Calculated properties

We ran Boltzmann equation in r²SCAN on Zn3CdS4 in P-43m and found that its fraction of the phonon thermal conductivity carried by interband tunneling at room temperature (r2SCAN BTE) is 1.22 %, its lattice thermal conductivity anisotropy ratio κ_max/κ_min at room temperature (BTE, r2SCAN) is 1.00, its r2SCAN BTE phonon thermal conductivity κph in the direction of poorest heat conduction at room temperature is 14.98 W/mK, its mode-averaged phonon linewidth normalized by frequency at room temperature with the r2SCAN meta-GGA is 1.5 % and its r2SCAN BTE lattice thermal conductivity at room temperature, averaged over x, y and z is 14.98 W/mK.